Simulation summary

initially bare tetragonal SrTiO3(001), TiO2-ended, after adsorbing 5.0 HCl per nm², 1.21 nm² cell / HSE06//r2SCAN+rVV10 (remark: a rebuilt layer, which a real surface needn't reach) / modification-induced vacuum level shift, measured against the potential deep inside the slab: 1.38 eV
Ir monomer at an A step (square microfacet) on Au(111) / transition-state theory on RPBE with r2SCAN+rVV10's prefactor (remark: the same calculation in r2SCAN+rVV10 missed its lab check on barriers; the adatom is metastable, as it's lower once it enters or rearranges the surface) / per-path rate constant for interlayer hopping down the step at 25 °C: 30 s⁻¹ / per-path rate constant for interlayer hopping down the step at 100 °C: 4700 s⁻¹ / per-path rate constant for interlayer hopping down the step at 250 °C: 1.5e+06 s⁻¹ / per-path rate constant for interlayer hopping down the step at 400 °C: 3.8e+07 s⁻¹
(0001)-oriented hexagonal La2O3 with a hydroxylated surface carrying 10.0 OH sites per nm², surface O atom (bonded to 3 La, and to B of the adsorbate; 0.8 Å below the adsorbate-free surface's top heavy atom) beside reacted B2H6 (rearranged), surface coverage 0.83 nm⁻² / HSE06 ΔSCF on r2SCAN+rVV10 geometries (remark: its lab check passed, but had no case like this; one of several forms of this termination; the surface is metastable, as it has a lower form; the substrate's O line converged slowly; other products may be lower; a little less sure, as it converged slowly) / oxygen 1s core-electron binding energy shift (ΔCEBE) from the same level in the substrate: 1.78 eV
amorphous InGaZnO4, Zn atom (neighbours O at 1.97, 1.97, 1.99 and 1.99 Å; nearest metal Zn at 2.84 Å; 4.66 Å from the defect) at an O vacancy holding one H (charge 0; as H on metal; the missing O was bonded to 1 In, 1 Ga and 2 Zn; nearest metals Ga at 2.0 Å, Zn at 2.2 Å, In at 2.3 Å, Zn at 2.4 Å and In at 3.5 Å) / HSE06 on r2SCAN geometries (remark: a learned potential made the glass; it may ionize in a larger cell; this form is never the stable one in HSE06) / spin-up minus spin-down s-electron count in the atomic PAW sphere: 0.006 electrons / p-electron spin moment of the atom within its PAW sphere: 0.004 electrons / on-site d spin population (PAW sphere): 0.000 electrons
hydroxylated anatase TiO2(001), with 4.7 terminal OH per nm², C atom (in C6H15O3Ti; bonded to 3 H and C; one of 4 alike) of the adsorbed product of the step O-Ti(OiPr)3* + H2O → O-Ti(OH)(OiPr)2* + iPrOH (earlier: Ti(OiPr)4 binds at O-H and loses OiPr as iPrOH), coverage 0.78 per nm² / HSE06 ΔSCF on r2SCAN+rVV10 geometries (remark: not checked against measurements; the real surface's full reconstruction is left out; the product may have lower forms) / core-level C 1s binding-energy shift (relative to C bonded to 3 H and C in gaseous Ti(OiPr)4): -0.18 eV
amorphous Ga-Zn oxide (Ga:Zn = 1:5), O atom (neighbours Ga at 1.85 Å (which has 4 O), Zn at 1.95 Å (4 O), Zn at 1.98 Å (4 O), Zn at 2.29 Å (5 O)), defect-free, quenched sample 6, 1 eV broadening, energy scale calibrated to ZnO's measured peak / r2SCAN with half a core hole (remark: not checked against measurements; a learned potential made the glass) / O K-edge XANES peak height (absolute cross section, peak 1 of 2): 1.10 Mb / O K-edge absorption cross section at the 2nd of 2 peaks: 1.42 Mb
all-amorphous HfO2-on-InGa3Zn2O8 stack, O atom (bonded to 1 H at 0.97 Å and 2 Ga at 1.91 to 1.98 Å; bonded to the added H; 3.5 Å into the amorphous InGa3Zn2O8 from the interface) at an O vacancy with added 2 H (charge +2; 5.9 Å into the amorphous InGa3Zn2O8 from the interface) in a stack / r2SCAN ΔSCF on HSE06 geometries (remark: atoms' shifts narrowly missed their lab check; one small model of the interface; includes a wider rearrangement of the stack; atoms move off their sites; the passivant doesn't stay bonded at the defect) / O 1s binding energy shift with respect to the same atom without the defect: 2.19 eV
initially bare α-Al2O3(1-102), after replacing 0.8 O per nm² by S, periodic surface cell, 1.22 nm² in area / r2SCAN+rVV10 / modification-induced vacuum level shift, measured against the potential deep inside the slab: 0.40 eV
baddeleyite-type hafnium dioxide, Nb-N pair (Nb_Hf–N_i), charge +1, spin 1/2, about C1 symmetry, nucleus: Hf with 6 O at 2.03 to 2.24 Å and 1 N at 2.21 Å, 2.21 Å from the atom with the most spin / HSE06 hybrid DFT (remark: hardly checked against measurements for such a metal; this charge is never the stable one; the isotropic part lacks core polarization) / isotropic component of the ¹⁷⁷Hf hyperfine tensor: 7.47 MHz / dipolar ¹⁷⁷Hf hyperfine coupling constant T (A∥ = a_iso + 2T): 1.44 MHz
zinc(II) oxide (ZnO), F-vacancy pair (F_O–V_Zn), net spin moment: 1 μB for charge 0, 0 μB for charge -1 / HSE06 hybrid DFT (remark: such energies were too low in their lab check) / Eem^vert (e⁻ capture, initial q = 0): 0.92 eV / E_opt (vertical), electron photoionization to the conduction band from charge -1: 2.32 eV / classical (Franck-Condon) emission energy for radiative hole capture at charge -1: 0.22 eV / vertical photoionisation energy for hole release from charge state 0: 1.63 eV
ordered AlSb0.125As0.875 [F-43m], interstitial Li (Li_i), atomically ordered alloy, each species in equilibrium with its pure elemental phase / rev-vdW-DF2 with HSE06 band edges (remark: a lower state may be missing; not checked against measurements) / energy of defect formation with the Fermi level at the gap centre: -0.50 eV / stable charge state q at midgap EF: 1 e
a shorted capacitor of wurtzite Al0.86Sc0.14N (0001) between WSi2(110) electrodes, 8 cation planes thick, ordered alloy with zigzag chains of the rarer cation, tetragonal WSi2 strained to fit the film, abrupt single-domain model / PBEsol with a finer k-mesh on r2SCAN+rVV10 geometries (remark: the same calculation in HSE06 missed its lab check; the electrode is strained by up to 7.7%; an electrode reconstructed) / n-type SBH (polarization away from the interface): 1.39 eV / electron Schottky barrier height with polarization pointing toward the interface: 1.78 eV / hole injection barrier at the electrode from which the polarization points away: 2.12 eV / hole barrier height for polarization directed toward the interface: 1.73 eV
F⁻-induced scission of the Si-Cl bond of the halogen-etched Si model cluster Si(SiH3)3-Cl in water, 2 additional explicit H₂O, etchant at 1 mol L⁻¹, associative reaction path / LC-ωPBE-D3(BJ)/SMD//B3LYP-D4 (remark: this method missed its lab check; the change with temperature is unreliable; rough, as its top isn't a saddle) / lg(k/s⁻¹) per bond from Eyring theory at 80 °C and c(etchant) = 1 mol/L: 7.0
Rh deposition via Rh(CH2CHCH2)3(g) + 3/4 (CH3)3CNH2(g) → Rh(s) + 45/16 CH3C(CH2)CH3(g) + 3/4 HCN(g) / ωB97M-V with measured sublimation enthalpies (remark: this method missed its lab check) / heat of reaction at 298 K (ΔH): -1.58 eV
monoclinic zirconium oxide, Nb atom occupying a Zr lattice site (Nb_Zr), charge 0, spin 1/2, about C1 symmetry, nucleus: Nb with 7 O at 2.00 to 2.27 Å, part of the defect and with the most spin / DD-PBE0 on HSE06 geometries (remark: transition-metal guests' couplings missed their lab check; the orbital term is left out, and may be large) / dipolar ⁹³Nb hyperfine coupling T (A∥ = A_iso + 2T): 111 MHz
the second transition state in the aqueous cleavage of the Sn-O bond of Sn(OH)3-OIn(OH)2(H2O) (a cluster model of an oxide of In, Ga, Zn or Sn, such as IGZO or ITO) by oxalic acid, 3 further explicit waters, etchant at 1 mol/L, a path on which the metal first binds the new group; at this point: Sn-O breaks and H transfer / ωB97M-V/SMD//B3LYP-D4 / Wiberg bond index of the Sn–O bond to the leaving group: 0.06 / q_IAO(central Sn): 1.96 e / IAO-derived partial atomic charge on the O being displaced: -0.87 e